First-principles data

r2SCAN+rVV10 gives Ba2La6O11 [No. 166] a net magnetic moment μ of 0.0 μB/atom.
r2SCAN meta-GGA predicts that Ba2La2Cu2Ti2O11 [No. 123] has a net magnetic moment μ of 0.0 μB/atom.
r2SCAN+rVV10 gives YC12I [No. 143] a net magnetic moment μ of 0.0 μB/atom.
r2SCAN+rVV10 predicts that FeTa2S6 [No. 8] has a net magnetic moment μ of 0.0 μB/atom.
r2SCAN meta-GGA gives Cr3ReO8 [No. 10] a net magnetic moment μ of 0.8 μB/atom.
GGA-PBE gives TaW2B4 [No. 71] a net magnetic moment μ of 0.0 μB/atom.
r2SCAN+rVV10 gives BaTiN2 [No. 129] a net magnetic moment μ of 0.0 μB/atom.
r2SCAN meta-GGA gives cubic Laves phase LaAl2 [Fd-3m] a net magnetic moment μ of 0.0 μB/atom.
r2SCAN meta-GGA gives Li2IrIn [No. 216] a net magnetic moment μ of 0.0 μB/atom.
r2SCAN+rVV10 predicts that CoMnSe2 [No. 122] has a net magnetic moment μ of 0.5 μB/atom.
r2SCAN meta-GGA predicts that Li10Ni2Pt3Sb5 [No. 5] has a net magnetic moment μ of 0.0 μB/atom.
r2SCAN meta-GGA predicts that BiAlO3 [No. 57] has a net magnetic moment μ of 0.0 μB/atom.
GGA-PBE gives AgTaS3 [No. 63] a net magnetic moment μ of 0.0 μB/atom.
HSE06 hybrid DFT predicts that K3TaSe4 [No. 217] has a net magnetic moment μ of 0.0 μB/atom.
r2SCAN meta-GGA predicts that LiZrPS [No. 160] has a net magnetic moment μ of 0.0 μB/atom.
GGA-PBE predicts that Na6GeAs [No. 187] has a net magnetic moment μ of 0.0 μB/atom.
r2SCAN meta-GGA gives Hf4CoP [No. 150] a net magnetic moment μ of 0.0 μB/atom.
r2SCAN meta-GGA gives MnAsTe [No. 14] a net magnetic moment μ of 1.3 μB/atom.
r2SCAN meta-GGA gives L10 MnIr a net magnetic moment μ of 0.0 μB/atom.
r2SCAN+rVV10 predicts that silver metaperiodate [No. 121] has a net magnetic moment μ of 0.0 μB/atom.
r2SCAN meta-GGA gives LiMo2N3 [P63/mmc] a net magnetic moment μ of 0.0 μB/atom.
r2SCAN meta-GGA predicts that MgSc2SiO6 [No. 14] has a net magnetic moment μ of 0.0 μB/atom.
r2SCAN meta-GGA predicts that MnFeAs [P-62m] has a net magnetic moment μ of 1.6 μB/atom.
HSE06 hybrid DFT gives powellite (calcium molybdate) a net magnetic moment μ of 0.0 μB/atom.
r2SCAN+rVV10 predicts that Na6PdI8 [C2/m] has a net magnetic moment μ of 0.0 μB/atom.
GGA-PBE predicts that orthorhombic LGSe has a net magnetic moment μ of 0.0 μB/atom.
r2SCAN+U predicts that NaTi2VO6 [No. 12] (remark: the magnetic order is undecided) has a net magnetic moment μ of 0.2 μB/atom.
r2SCAN meta-GGA gives Cs2TeF6 [No. 156] a net magnetic moment μ of 0.0 μB/atom.
r2SCAN+rVV10 gives Rb2La2ZnTe5 [No. 12] a net magnetic moment μ of 0.0 μB/atom.
r2SCAN meta-GGA predicts that La2MgAg2 [No. 71] has a net magnetic moment μ of 0.0 μB/atom.
GGA-PBE gives DyMg7 [No. 63] (remark: 4f moments left out) a net magnetic moment μ of 0.0 μB/atom.
r2SCAN+rVV10 gives GdBiSe3 [No. 160] a net magnetic moment μ of 0.0 μB/atom.